DFT results

B2GP-PLYP-D3(BJ)//ωB97X-D3(BJ) gives the gas-phase ion-pair formation e⁻ + Ru(C2H4)(CO) → Ru(C2H4)⁻ + CO⁺ + e⁻ (remark: not checked against measurements; a ground state's spin is unsure) a thermochemical threshold energy at 0 K of 15.99 eV. CCSD(T)//ωB97X-D3(BJ) predicts that the gas-phase dissociative electron attachment e⁻ + MoEtCl → MoCl + C2H5⁻ (remark: not checked against measurements) has a thermochemical threshold energy at 0 K of 2.78 eV. CCSD(T)//ωB97X-D3(BJ) gives the gas-phase dissociative electron attachment e⁻ + ZnEt → Zn + C2H5⁻ (remark: not checked against measurements) a thermochemical threshold energy at 0 K of 0.73 eV. PBE0-D3(BJ)//ωB97X-D3(BJ) predicts that the gas-phase ion-pair formation e⁻ + TiF4(OMe2) → TiF4⁻ + Me2O⁺ + e⁻ (remark: not checked against measurements) has a thermochemical threshold energy at 0 K of 8.58 eV. r²SCAN-D4//ωB97X-D3(BJ) gives the gas-phase dissociative electron attachment e⁻ + Ru(acac)(CO)2 → Ru(CO)2 + acac⁻ (acac: acetylacetonato) (remark: not checked against measurements) a thermochemical threshold energy at 0 K of 1.73 eV. ωB97M-V//ωB97X-D3(BJ) gives the gas-phase dissociative electron attachment e⁻ + GeMe3(SMe) → GeMe2(SMe)⁻ + CH3 (remark: not checked against measurements) a thermochemical threshold energy at 0 K of 1.60 eV. r²SCAN-D4//ωB97X-D3(BJ) gives the gas-phase dissociative ionization e⁻ + Zr(OiPr)3 → Zr(OiPr)2⁺ + OiPr + 2 e⁻ (remark: not checked against measurements) a thermochemical threshold energy at 0 K of 10.56 eV. r²SCAN-D4//ωB97X-D3(BJ) gives the AsBr₂⁻ + H dissociation channel of electron attachment to an isolated AsHBr₂ molecule (remark: not checked against measurements; a ground state's spin is unsure) a thermochemical threshold energy at 0 K of 0.91 eV. ωB97M-V//ωB97X-D3(BJ) predicts that dissociative electron ionisation of an isolated SnClI molecule into SnCl⁺, atomic iodine and 2 outgoing electrons (remark: not checked against measurements) has a thermochemical threshold energy at 0 K of 9.74 eV. B2GP-PLYP-D3(BJ)//ωB97X-D3(BJ) predicts that the gas-phase dissociative electron attachment e⁻ + InMe(NEt2) → In(NEt2) + CH3⁻ (remark: not checked against measurements) has a thermochemical threshold energy at 0 K of 0.69 eV. ωB97M-V//ωB97X-D3(BJ) predicts that the gas-phase ion-pair formation e⁻ + IrCp(CO)(OH2) → IrCp(OH2)⁻ (as loosely held pieces) + CO⁺ + e⁻ (remark: not checked against measurements) has a thermochemical threshold energy at 0 K of 16.27 eV. CCSD(T)//ωB97X-D3(BJ) gives the dissociative (e,2e) reaction of gas-phase SbH₂(SiH₃) leading to neutral SbH(SiH₃) and the H⁺ ion (remark: not checked against measurements) a thermochemical threshold energy at 0 K of 16.36 eV. CCSD(T)//ωB97X-D3(BJ) gives the gas-phase dissociative electron attachment e⁻ + P(NH2)2 → P(NH2) + NH2⁻ (remark: not checked against measurements; a ground state's spin is unsure) a thermochemical threshold energy at 0 K of 2.54 eV. ωB97M-V//ωB97X-D3(BJ) predicts that the gas-phase dissociative electron attachment e⁻ + RhCp(CO) → Rh(CO) + Cp⁻ (remark: not checked against measurements; unsure, as CCSD(T) disagrees; a ground state's spin is unsure) has a thermochemical threshold energy at 0 K of 1.06 eV. B2GP-PLYP-D3(BJ)//ωB97X-D3(BJ) gives the dissociative attachment process e + BClBr₂ → Cl⁻ + BBr₂ in the gas phase (remark: not checked against measurements) a thermochemical threshold energy at 0 K of 1.46 eV. ωB97M-V//ωB97X-D3(BJ) predicts that electron ionization of gaseous GaH(PH₃) with neutral loss of GaH to leave PH₃⁺ and 2 free electrons (remark: not checked against measurements) has a thermochemical threshold energy at 0 K of 10.03 eV.